* InAgTeS(010) (Cc, monoclinic), InTeS-terminated, with Ag beneath, from the bulk band edges: HSE06 ionisation energy 5.80 eV
* monoclinic sodium metathioantimonite(110) (C2/c, monoclinic), Na-terminated, with S beneath, from the bulk band edges: HSE06 ionisation energy 4.39 eV
* tetragonal CsAuI3 perovskite (I4/mmm), (101) surface, ending in half a plane of Cs over 2 I, from the bulk band edges: HSE06 ionisation energy 5.96 eV
* Ti<sub>2</sub>PbO<sub>6</sub>(10-1) (C2/m, monoclinic), O-terminated, with O and Ti beneath, from the bulk band edges: r²SCAN ionisation energy 7.55 eV
* SrAl<sub>2</sub>O<sub>4</sub> (strontium monoaluminate) (P2<sub>1</sub>, monoclinic), (001) surface plane, O-terminated, with Al beneath, from the bulk band edges: HSE06 ionisation energy 8.54 eV
* NiZnSrF<sub>6</sub>(10-11) (P-31c, trigonal), F-terminated, with SrF (out of SrF<sub>2</sub>) and Zn beneath, from the bulk band edges: r²SCAN+U ionisation energy 7.33 eV
* α-gallium(III) phosphate(01-12) (P3<sub>1</sub>21, trigonal), O-terminated, with O beneath, from the bulk band edges: HSE06 ionisation energy 9.29 eV
* CaZn<sub>3</sub>C<sub>4</sub>O<sub>12</sub>(10-11) (R32, rhombohedral), O-terminated, with O and C beneath, from the bulk band edges: HSE06 ionisation energy 7.65 eV